Computed values

- single zinc atom on the (211) face of tungsten: transition-state theory on r2SCAN+rVV10 with PBEsol's prefactor (remark: this method missed its lab check on barriers; the program warned about an electronic state; the slab's magnetism may be an artefact) site-to-site jump frequency per path along the second-easiest direction at 25 °C 5.6e-05 s⁻¹, site-to-site jump frequency per path along the second-easiest direction at 100 °C 0.14 s⁻¹, site-to-site jump frequency per path along the second-easiest direction at 250 °C 1000 s⁻¹, site-to-site jump frequency per path along the second-easiest direction at 400 °C 140000 s⁻¹
- a single Co adatom on Ir(110): transition-state theory on r2SCAN+rVV10 with PBEsol's prefactor (remark: this method missed its lab check on barriers; the program warned about an electronic state; the slab's magnetism may be an artefact) site-to-site jump frequency per path along the second-easiest direction at 25 °C 6.3e-12 s⁻¹, site-to-site jump frequency per path along the second-easiest direction at 100 °C 3.4e-07 s⁻¹, site-to-site jump frequency per path along the second-easiest direction at 250 °C 0.084 s⁻¹, site-to-site jump frequency per path along the second-easiest direction at 400 °C 82 s⁻¹
- single Re atom adsorbed on clean AlN(10-10): transition-state theory on HSE06//r2SCAN+rVV10 with r2SCAN+rVV10's prefactor (remark: the same calculation in r2SCAN+rVV10 missed its lab check on barriers; assumes that the spin changes freely along the path; functionals disagree on its spin) site-to-site jump frequency per path along the second-easiest direction at 25 °C 9.7e-09 s⁻¹, site-to-site jump frequency per path along the second-easiest direction at 100 °C 0.00019 s⁻¹, site-to-site jump frequency per path along the second-easiest direction at 250 °C 14 s⁻¹, site-to-site jump frequency per path along the second-easiest direction at 400 °C 7400 s⁻¹
- a single Mg adatom on bare GaN(10-10): transition-state theory on HSE06//r2SCAN+rVV10 (remark: the same calculation in r2SCAN+rVV10 missed its lab check on barriers; the adatom is metastable, as it's lower once it enters or rearranges the surface; the prefactor is assumed, and may be tenfold off) site-to-site jump frequency per path along the second-easiest direction at 25 °C 2e-06 s⁻¹, site-to-site jump frequency per path along the second-easiest direction at 100 °C 0.013 s⁻¹, site-to-site jump frequency per path along the second-easiest direction at 250 °C 320 s⁻¹, site-to-site jump frequency per path along the second-easiest direction at 400 °C 90000 s⁻¹